DFT results

CaCuGa₂Si (Imm2, No. 44) was studied in mBEEF (remark: doubtful: it includes the strain energy of another functional's geometry), where its formation energy from the elements equals -0.4 eV atom⁻¹.

TiTa₂C₂ (Immm, No. 71) was studied in DFT (PBEsol), where its formation energy from the elements equals -0.7 eV atom⁻¹.

Ba₃AlO₄F (I4/mcm, No. 140) was studied in optB88-vdW (remark: doubtful: it includes the strain energy of another functional's geometry), where its formation energy from the elements equals -3.4 eV atom⁻¹.

W₂Ti₃C₅ (P-6m2, No. 187) was studied in OFR2 (remark: doubtful: it includes the strain energy of another functional's geometry), where its formation energy from the elements equals -0.3 eV atom⁻¹.